First-principles data

Crystal, System, Theory, Remark, Result
rutile modification of TiO₂, "C2/c phase, (111) film at 50% of the coherency strain on MoO₂, ideal rutile frame with a ≤ b", r2SCAN+rVV10, this method missed its lab check; r2SCAN+rVV10 missed a lab check of how strain shifts anatase's soft mode; undoped rutile TiO2 comes out much too soft, "soft-mode frequency along the a axis 102 cm^-1; b-axis soft-mode frequency 102 cm^-1; soft-mode frequency along the c axis 86 cm^-1; soft-mode fraction of the ionic dielectric tensor component ε_ion,aa 0.28; proportion of the ionic dielectric response along b arising from the soft phonon 0.28; soft-mode fraction of the ionic dielectric constant along c 0.40"
perovskite CaHfO3, "(111) film at +2% biaxial strain, space group P21/c, pseudocubic axes a ≤ b ≤ c", r2SCAN+rVV10, this method missed its lab check; r2SCAN+rVV10 missed a lab check of how strain shifts anatase's soft mode, "soft-mode frequency along the a axis 185 cm^-1; b-axis soft-mode frequency 185 cm^-1; soft-mode frequency along the c axis 88 cm^-1; soft-mode fraction of the ionic dielectric tensor component ε_ion,aa 0.19; proportion of the ionic dielectric response along b arising from the soft phonon 0.19; soft-mode fraction of the ionic dielectric constant along c 0.27"
perovskite-phase BaZrO₃, "I4/mcm film in (001) orientation, strained -2% along both in-plane directions, a ≤ b in the pseudocubic basis", PBEsol, the same calculation in r2SCAN+rVV10 missed its lab check; r2SCAN+rVV10 missed a lab check of how strain shifts anatase's soft mode, "soft-mode frequency along the a axis 128 cm^-1; b-axis soft-mode frequency 128 cm^-1; soft-mode frequency along the c axis 135 cm^-1; soft-mode fraction of the ionic dielectric tensor component ε_ion,aa 0.36; proportion of the ionic dielectric response along b arising from the soft phonon 0.36; soft-mode fraction of the ionic dielectric constant along c 0.59"
Ruddlesden-Popper Sr4Ti3O10 with 1 Hf for Ti in 2 formula units, "stress-free, space group C2/m, the ideal Ruddlesden-Popper cell's axes a ≤ b", r2SCAN+rVV10, this method missed its lab check, "soft-mode frequency along the a axis 79 cm^-1; b-axis soft-mode frequency 80 cm^-1; soft-mode frequency along the c axis 125 cm^-1; soft-mode fraction of the ionic dielectric tensor component ε_ion,aa 0.18; proportion of the ionic dielectric response along b arising from the soft phonon 0.17; soft-mode fraction of the ionic dielectric constant along c 0.11"
"coherent, periodic (111) multilayer of perovskite-phase SrTiO₃ and LaScO₃", "period of 3 + 1 cation planes, relaxed to zero stress, space group P1, axes apc ≤ bpc ≤ cpc", LDA, "the same calculation in r2SCAN+rVV10 missed its lab check; the cell is polar, so this may be a frozen ferroelectric's response; omits the quantum motion that keeps real SrTiO3 non-polar", "soft-mode frequency along the a axis 152 cm^-1; b-axis soft-mode frequency 142 cm^-1; soft-mode frequency along the c axis 142 cm^-1; soft-mode fraction of the ionic dielectric tensor component ε_ion,aa 0.30; proportion of the ionic dielectric response along b arising from the soft phonon 0.11; soft-mode fraction of the ionic dielectric constant along c 0.10"
Ruddlesden-Popper Sr2TiO4 with 1 Zr for Ti in 4 formula units, "stress-free, space group P4/m, the ideal Ruddlesden-Popper cell's axes a ≤ b", PBEsol, the same calculation in r2SCAN+rVV10 missed its lab check, "soft-mode frequency along the a axis 61 cm^-1; b-axis soft-mode frequency 61 cm^-1; soft-mode frequency along the c axis 213 cm^-1; soft-mode fraction of the ionic dielectric tensor component ε_ion,aa 0.27; proportion of the ionic dielectric response along b arising from the soft phonon 0.27; soft-mode fraction of the ionic dielectric constant along c 0.27"
Zr-substituted anatase TiO₂ (5 Zr on Ti sites per 8 formula units), "single stress-free SQS cell, P2, axes as in undistorted anatase, a ≤ b", r2SCAN+rVV10, this method missed its lab check, "soft-mode frequency along the a axis 256 cm^-1; b-axis soft-mode frequency 256 cm^-1; soft-mode frequency along the c axis 307 cm^-1; soft-mode fraction of the ionic dielectric tensor component ε_ion,aa 0.24; proportion of the ionic dielectric response along b arising from the soft phonon 0.24; soft-mode fraction of the ionic dielectric constant along c 0.42"
"(Nb, N) co-substituted perovskite SrTiO₃ (1 Nb on Ti sites and 1 N on O sites per 8 formula units)", "minimum-energy configuration among those sampled, fully optimized, P1 symmetry, a ≤ b ≤ c in pseudocubic notation", LDA, "the same calculation in r2SCAN+rVV10 missed its lab check; the cell is polar, so this may be a frozen ferroelectric's response; omits the quantum motion that keeps real SrTiO3 non-polar", "soft-mode frequency along the a axis 35 cm^-1; b-axis soft-mode frequency 35 cm^-1; soft-mode frequency along the c axis 135 cm^-1; soft-mode fraction of the ionic dielectric tensor component ε_ion,aa 0.28; proportion of the ionic dielectric response along b arising from the soft phonon 0.25; soft-mode fraction of the ionic dielectric constant along c 0.14"
"SrTiO₃ (perovskite, 4 f.u. cell, 1 Ba in place of Sr)", "(111) film at -2% biaxial strain, space group Pm, pseudocubic axes a ≤ b ≤ c", LDA, "the same calculation in r2SCAN+rVV10 missed its lab check; functionals disagree on how polar it is; for one orientation of the dopants; the cell is polar, so this may be a frozen ferroelectric's response; r2SCAN+rVV10 missed a lab check of how strain shifts anatase's soft mode; omits the quantum motion that keeps real SrTiO3 non-polar", "soft-mode frequency along the a axis 77 cm^-1; b-axis soft-mode frequency 77 cm^-1; soft-mode frequency along the c axis 77 cm^-1; soft-mode fraction of the ionic dielectric tensor component ε_ion,aa 0.53; proportion of the ionic dielectric response along b arising from the soft phonon 0.37; soft-mode fraction of the ionic dielectric constant along c 0.37"
"(Al, F) co-doped rutile TiO₂ with 1 Al replacing Ti and 1 F replacing O in 8 formula units", "most stable configuration found, (001)-oriented film, -2% in-plane biaxial strain, Cm symmetry, axes of the ideal rutile cell, a ≤ b", r2SCAN+rVV10, this method missed its lab check; r2SCAN+rVV10 missed a lab check of how strain shifts anatase's soft mode; undoped rutile TiO2 comes out much too soft, "soft-mode frequency along the a axis 67 cm^-1; b-axis soft-mode frequency 67 cm^-1; soft-mode frequency along the c axis 125 cm^-1; soft-mode fraction of the ionic dielectric tensor component ε_ion,aa 0.17; proportion of the ionic dielectric response along b arising from the soft phonon 0.17; soft-mode fraction of the ionic dielectric constant along c 0.54"
anatase-phase TiO₂ with 1 Ti replaced by La and 1 O replaced by Cl in a cell of 8 formula units, "lowest-energy configuration found, zero stress, space group Cm, ideal anatase axes with a ≤ b", PBEsol, the same calculation in r2SCAN+rVV10 missed its lab check; the anatase cell is partly reconstructed; its symmetry isn't settled, "soft-mode frequency along the a axis 287 cm^-1; b-axis soft-mode frequency 237 cm^-1; soft-mode frequency along the c axis 268 cm^-1; soft-mode fraction of the ionic dielectric tensor component ε_ion,aa 0.35; proportion of the ionic dielectric response along b arising from the soft phonon 0.11; soft-mode fraction of the ionic dielectric constant along c 0.12"
perovskite SrTiO3, "(110) film at -0.5% biaxial strain, space group C2/m, pseudocubic axes a ≤ b", LDA, the same calculation in r2SCAN+rVV10 missed its lab check; functionals disagree on whether it's polar; r2SCAN+rVV10 missed a lab check of how strain shifts anatase's soft mode; omits the quantum motion that keeps real SrTiO3 non-polar, "soft-mode frequency along the a axis 69 cm^-1; b-axis soft-mode frequency 82 cm^-1; soft-mode frequency along the c axis 82 cm^-1; soft-mode fraction of the ionic dielectric tensor component ε_ion,aa 0.97; proportion of the ionic dielectric response along b arising from the soft phonon 0.96; soft-mode fraction of the ionic dielectric constant along c 0.98"
a (110) superlattice of rock-salt SrO and BaO, "3 and 1 cation planes in turn, stress-free, space group Pmmm, pseudocubic axes a ≤ b", LDA, the same calculation in r2SCAN+rVV10 missed its lab check, "soft-mode frequency along the a axis 52 cm^-1; b-axis soft-mode frequency 52 cm^-1; soft-mode frequency along the c axis 145 cm^-1; soft-mode fraction of the ionic dielectric tensor component ε_ion,aa 0.45; proportion of the ionic dielectric response along b arising from the soft phonon 0.45; soft-mode fraction of the ionic dielectric constant along c 0.75"
rutile TiO2, "(100) film clamped to the lattice of RhO2, space group Pnn2, the ideal rutile cell's axes", r2SCAN+rVV10, "this method missed its lab check; the cell is polar, so this may be a frozen ferroelectric's response; r2SCAN+rVV10 missed a lab check of how strain shifts anatase's soft mode; undoped rutile TiO2 comes out much too soft", "soft-mode frequency along the a axis 148 cm^-1; b-axis soft-mode frequency 157 cm^-1; soft-mode frequency along the c axis 190 cm^-1; soft-mode fraction of the ionic dielectric tensor component ε_ion,aa 0.96; proportion of the ionic dielectric response along b arising from the soft phonon 0.95; soft-mode fraction of the ionic dielectric constant along c 0.99"
perovskite SrTiO3 with 4 Ba for Sr in 8 formula units, "one quasi-random cell, (001) film clamped to the lattice of SrMoO3, space group Cc, pseudocubic axes a ≤ b", r2SCAN+rVV10, "this method missed its lab check; for one orientation of the dopants; the cell is polar, so this may be a frozen ferroelectric's response; r2SCAN+rVV10 missed a lab check of how strain shifts anatase's soft mode; omits the quantum motion that keeps real SrTiO3 non-polar", "soft-mode frequency along the a axis 149 cm^-1; b-axis soft-mode frequency 149 cm^-1; soft-mode frequency along the c axis 93 cm^-1; soft-mode fraction of the ionic dielectric tensor component ε_ion,aa 0.28; proportion of the ionic dielectric response along b arising from the soft phonon 0.28; soft-mode fraction of the ionic dielectric constant along c 0.61"
rutile-type TiO₂ with 2 substitutional Nd on the Ti sublattice and 1 vacancy on the O sublattice per 8-formula-unit cell, "most stable of the configurations tested, unstressed P1 structure, axes as in ideal rutile with a ≤ b", LDA, the same calculation in r2SCAN+rVV10 missed its lab check; the rutile cell is partly reconstructed; undoped rutile TiO2 comes out much too soft, "soft-mode frequency along the a axis 187 cm^-1; b-axis soft-mode frequency 249 cm^-1; soft-mode frequency along the c axis 137 cm^-1; soft-mode fraction of the ionic dielectric tensor component ε_ion,aa 0.12; proportion of the ionic dielectric response along b arising from the soft phonon 0.10; soft-mode fraction of the ionic dielectric constant along c 0.17"
rock-salt MgO with 2 Be for Mg in 16 formula units, "one quasi-random cell, (001) film clamped to the lattice of VN, space group P1, pseudocubic axes a ≤ b", LDA, the same calculation in r2SCAN+rVV10 missed its lab check; r2SCAN+rVV10 missed a lab check of how strain shifts anatase's soft mode, "soft-mode frequency along the a axis 498 cm^-1; b-axis soft-mode frequency 194 cm^-1; soft-mode frequency along the c axis 360 cm^-1; soft-mode fraction of the ionic dielectric tensor component ε_ion,aa 0.06; proportion of the ionic dielectric response along b arising from the soft phonon 0.15; soft-mode fraction of the ionic dielectric constant along c 0.13"
NaCl-type MgO–BeO superlattice with (110) orientation, "1:1 cation-layer sequence, relaxed to zero stress, P21, apc ≤ bpc", PBEsol, the same calculation in r2SCAN+rVV10 missed its lab check; the rock-salt cell is probably only metastable, "soft-mode frequency along the a axis 227 cm^-1; b-axis soft-mode frequency 313 cm^-1; soft-mode frequency along the c axis 393 cm^-1; soft-mode fraction of the ionic dielectric tensor component ε_ion,aa 0.13; proportion of the ionic dielectric response along b arising from the soft phonon 0.21; soft-mode fraction of the ionic dielectric constant along c 0.33"
a (100) superlattice of rutile TiO2 and ZrO2, "1 and 3 cation planes in turn, stress-free, space group P2, the ideal rutile cell's axes", LDA, "the same calculation in r2SCAN+rVV10 missed its lab check; the cell is polar, so this may be a frozen ferroelectric's response; undoped rutile TiO2 comes out much too soft", "soft-mode frequency along the a axis 186 cm^-1; b-axis soft-mode frequency 154 cm^-1; soft-mode frequency along the c axis 319 cm^-1; soft-mode fraction of the ionic dielectric tensor component ε_ion,aa 0.45; proportion of the ionic dielectric response along b arising from the soft phonon 0.21; soft-mode fraction of the ionic dielectric constant along c 0.82"
perovskite SrTiO3 with 1 Cd for Sr in 8 formula units, "stress-free, space group P-4m2, pseudocubic axes a ≤ b ≤ c", LDA, the same calculation in r2SCAN+rVV10 missed its lab check; functionals disagree on whether it's polar; omits the quantum motion that keeps real SrTiO3 non-polar, "soft-mode frequency along the a axis 45 cm^-1; b-axis soft-mode frequency 45 cm^-1; soft-mode frequency along the c axis 77 cm^-1; soft-mode fraction of the ionic dielectric tensor component ε_ion,aa 0.95; proportion of the ionic dielectric response along b arising from the soft phonon 0.95; soft-mode fraction of the ionic dielectric constant along c 0.60"
rock-salt MgO with 4 Be for Mg in 16 formula units, "one quasi-random cell, (111) film clamped to the lattice of NbN, space group P1, pseudocubic axes a ≤ b ≤ c", PBEsol, the same calculation in r2SCAN+rVV10 missed its lab check; the rock-salt cell is probably only metastable; the rock-salt cell is far from its ideal form; for one orientation of the dopants; r2SCAN+rVV10 missed a lab check of how strain shifts anatase's soft mode, "soft-mode frequency along the a axis 638 cm^-1; b-axis soft-mode frequency 173 cm^-1; soft-mode frequency along the c axis 125 cm^-1; soft-mode fraction of the ionic dielectric tensor component ε_ion,aa 0.12; proportion of the ionic dielectric response along b arising from the soft phonon 0.10; soft-mode fraction of the ionic dielectric constant along c 0.40"
"(Al, V) co-doped rutile TiO₂ with 1 Al and 1 V on Ti sites in 8 formula units", "most stable of the configurations tested, unstressed P1 structure, axes as in ideal rutile with a ≤ b", LDA, "the same calculation in r2SCAN+rVV10 missed its lab check; the cell is polar, so this may be a frozen ferroelectric's response; undoped rutile TiO2 comes out much too soft", "soft-mode frequency along the a axis 84 cm^-1; b-axis soft-mode frequency 84 cm^-1; soft-mode frequency along the c axis 151 cm^-1; soft-mode fraction of the ionic dielectric tensor component ε_ion,aa 0.12; proportion of the ionic dielectric response along b arising from the soft phonon 0.19; soft-mode fraction of the ionic dielectric constant along c 0.10"
"(Y, Ta) co-doped anatase TiO₂ (1 Y_Ti + 1 Ta_Ti in 8 f.u.)", "most favorable arrangement found, P1 symmetry, no external stress, a ≤ b in the ideal anatase frame", PBEsol, "the same calculation in r2SCAN+rVV10 missed its lab check; the cell is polar, so this may be a frozen ferroelectric's response", "soft-mode frequency along the a axis 126 cm^-1; b-axis soft-mode frequency 130 cm^-1; soft-mode frequency along the c axis 264 cm^-1; soft-mode fraction of the ionic dielectric tensor component ε_ion,aa 0.20; proportion of the ionic dielectric response along b arising from the soft phonon 0.18; soft-mode fraction of the ionic dielectric constant along c 0.20"
Be-doped rock-salt MgO (4 Be replacing Mg in 16 formula units), "one quasi-random supercell, film orientation: (111), biaxial strain: 0%, space group: P1, pseudocubic axes: a ≤ b ≤ c", r2SCAN+rVV10, this method missed its lab check; for one orientation of the dopants; r2SCAN+rVV10 missed a lab check of how strain shifts anatase's soft mode, "soft-mode frequency along the a axis 393 cm^-1; b-axis soft-mode frequency 393 cm^-1; soft-mode frequency along the c axis 400 cm^-1; soft-mode fraction of the ionic dielectric tensor component ε_ion,aa 0.13; proportion of the ionic dielectric response along b arising from the soft phonon 0.09; soft-mode fraction of the ionic dielectric constant along c 0.07"
perovskite SrTiO3 with 3 Ba for Sr in 4 formula units, "lowest arrangement found, (001) film at +1% biaxial strain, space group Pmm2, pseudocubic axes a ≤ b", PBEsol, "the same calculation in r2SCAN+rVV10 missed its lab check; for one orientation of the dopants; the cell is polar, so this may be a frozen ferroelectric's response; r2SCAN+rVV10 missed a lab check of how strain shifts anatase's soft mode; omits the quantum motion that keeps real SrTiO3 non-polar", "soft-mode frequency along the a axis 152 cm^-1; b-axis soft-mode frequency 152 cm^-1; soft-mode frequency along the c axis 77 cm^-1; soft-mode fraction of the ionic dielectric tensor component ε_ion,aa 0.18; proportion of the ionic dielectric response along b arising from the soft phonon 0.18; soft-mode fraction of the ionic dielectric constant along c 0.95"
"(Sc, Sb) co-doped anatase TiO₂ (1 Sc_Ti + 1 Sb_Ti in 8 f.u.)", "lowest-energy configuration found, zero stress, space group Cm, ideal anatase axes with a ≤ b", PBEsol, "the same calculation in r2SCAN+rVV10 missed its lab check; the cell is polar, so this may be a frozen ferroelectric's response", "soft-mode frequency along the a axis 21 cm^-1; b-axis soft-mode frequency 51 cm^-1; soft-mode frequency along the c axis 316 cm^-1; soft-mode fraction of the ionic dielectric tensor component ε_ion,aa 0.93; proportion of the ionic dielectric response along b arising from the soft phonon 0.35; soft-mode fraction of the ionic dielectric constant along c 0.20"
"SrTiO₃ (perovskite, 8 f.u. cell, 4 Ca in place of Sr)", "(110) layer, ε_biaxial = -2%, one quasi-random configuration, SG Pm, pseudocubic setting with a ≤ b", LDA, "the same calculation in r2SCAN+rVV10 missed its lab check; the perovskite cell's tilts and polarity may come from its cation order; for one orientation of the dopants; the cell is polar, so this may be a frozen ferroelectric's response; r2SCAN+rVV10 missed a lab check of how strain shifts anatase's soft mode; omits the quantum motion that keeps real SrTiO3 non-polar", "soft-mode frequency along the a axis 61 cm^-1; b-axis soft-mode frequency 61 cm^-1; soft-mode frequency along the c axis 123 cm^-1; soft-mode fraction of the ionic dielectric tensor component ε_ion,aa 0.13; proportion of the ionic dielectric response along b arising from the soft phonon 0.18; soft-mode fraction of the ionic dielectric constant along c 0.10"
Sc-substituted anatase TiO₂ with 4 Sc on the Ti sublattice and 2 vacancies on the O sublattice per 8 f.u., "lowest-energy arrangement identified, zero stress, space group C2/m, ideal anatase cell setting with a ≤ b", r2SCAN+rVV10, this method missed its lab check; the anatase cell is partly reconstructed, "soft-mode frequency along the a axis 152 cm^-1; b-axis soft-mode frequency 323 cm^-1; soft-mode frequency along the c axis 323 cm^-1; soft-mode fraction of the ionic dielectric tensor component ε_ion,aa 0.13; proportion of the ionic dielectric response along b arising from the soft phonon 0.39; soft-mode fraction of the ionic dielectric constant along c 0.28"
rutile TiO2 with 2 Al for Ti and 1 O vacancy in 8 formula units, "lowest arrangement found, (101) film clamped to the lattice of RuO2, space group P1, the ideal rutile cell's axes", LDA, the same calculation in r2SCAN+rVV10 missed its lab check; r2SCAN+rVV10 missed a lab check of how strain shifts anatase's soft mode; undoped rutile TiO2 comes out much too soft, "soft-mode frequency along the a axis 121 cm^-1; b-axis soft-mode frequency 272 cm^-1; soft-mode frequency along the c axis 153 cm^-1; soft-mode fraction of the ionic dielectric tensor component ε_ion,aa 0.10; proportion of the ionic dielectric response along b arising from the soft phonon 0.10; soft-mode fraction of the ionic dielectric constant along c 0.54"
perovskite-type SrTiO₃ co-doped on the O sublattice with 1 N and 1 F per 8 formula units, "minimum-energy configuration among those sampled, fully optimized, P1 symmetry, a ≤ b ≤ c in pseudocubic notation", PBEsol, "the same calculation in r2SCAN+rVV10 missed its lab check; functionals disagree on how polar it is; the cell is polar, so this may be a frozen ferroelectric's response; its symmetry isn't settled; omits the quantum motion that keeps real SrTiO3 non-polar", "soft-mode frequency along the a axis 20 cm^-1; b-axis soft-mode frequency 91 cm^-1; soft-mode frequency along the c axis 35 cm^-1; soft-mode fraction of the ionic dielectric tensor component ε_ion,aa 0.52; proportion of the ionic dielectric response along b arising from the soft phonon 0.49; soft-mode fraction of the ionic dielectric constant along c 0.17"
Te-substituted anatase TiO₂ (1 Te on Ti sites per 8 formula units), "stress-free, space group Cm, the ideal anatase cell's axes a ≤ b", PBEsol, "the same calculation in r2SCAN+rVV10 missed its lab check; functionals disagree on whether it's polar; the cell is polar, so this may be a frozen ferroelectric's response", soft-mode frequency along the a axis 130 cm^-1; b-axis soft-mode frequency 193 cm^-1; soft-mode frequency along the c axis 82 cm^-1
"(Y, Sb) co-doped rutile TiO₂ with 1 Y and 1 Sb on Ti sites in 8 formula units", "most stable of the configurations tested, unstressed C2 structure, axes as in ideal rutile with a ≤ b", LDA, "the same calculation in r2SCAN+rVV10 missed its lab check; functionals disagree on whether it's polar; the cell is polar, so this may be a frozen ferroelectric's response; undoped rutile TiO2 comes out much too soft", "soft-mode frequency along the a axis 214 cm^-1; b-axis soft-mode frequency 214 cm^-1; soft-mode frequency along the c axis 76 cm^-1; soft-mode fraction of the ionic dielectric tensor component ε_ion,aa 0.20; proportion of the ionic dielectric response along b arising from the soft phonon 0.20; soft-mode fraction of the ionic dielectric constant along c 0.77"